First-principles data

Formula & Space group & Method & Remark & Magnetic moment per atom [μB per atom] \\
\hline
CuPt2S4 & P2/m, #10 & r²SCAN & - & 0.00 \\
Ge6V6Y & P6/mmm, #191 & r²SCAN & - & 0.00 \\
In32P31S & P-43m & r2SCAN+rVV10 & - & 0.00 \\
HoInS2 & R-3m & r2SCAN+rVV10 & 4f moments left out & 0.00 \\
tritin tetraoxide & P42/mbc, #135 & r²SCAN & - & 0.00 \\
GeLi3Mg5Sb3 & R3m, #160 & r²SCAN & - & 0.00 \\
Ca2FeNb3Nd2O14 & P2/c, #13 & r2SCAN+U & 4f moments left out & 0.00 \\
B2BaSe6 & Cmce, #64 & r2SCAN+rVV10 & - & 0.00 \\
trigonal lanthanum scandium borate & - & r²SCAN & - & 0.00 \\
CuGePS & Pca21, #29 & r2SCAN+rVV10 & - & 0.00 \\
AuBi2 & Pa-3 & r2SCAN+rVV10 & - & 0.00 \\
Ba3AlSb3 & Cmce & r2SCAN+rVV10 & - & 0.00 \\
BiLaO3 & C2/c, #15 & r2SCAN+rVV10 & - & 0.00 \\
RuSc5 & C2/m, #12 & r2SCAN+rVV10 & - & 0.00 \\
CdMg16O24Sr7 & Fmm2, #42 & r²SCAN & - & 0.00 \\
InN3Zr4 & P63/mmc, #194 & r²SCAN & - & 0.00 \\
Ni3Se8 & R-3 & r2SCAN+rVV10 & the magnetic order is undecided & 0.09 \\
IrBe15Sn16As32 & P1 & r²SCAN & - & 0.00 \\
AgLa5S8 & I-4, #82 & r2SCANh & - & 0.00 \\
P2Ru2Th & Pnma, #62 & r2SCAN+rVV10 & - & 0.00 \\
Ca3Fe12O48PbTi16 & R3, #146 & r2SCAN+U & - & 0.60 \\
δ-diyttrium trisulfide & P21/m, #11 & r²SCAN & - & 0.00 \\
SrSi2O5 & Cmce & HSE06 & - & 0.00 \\
CoCuS2 & R3m, #160 & r2SCAN+rVV10 & - & 0.00 \\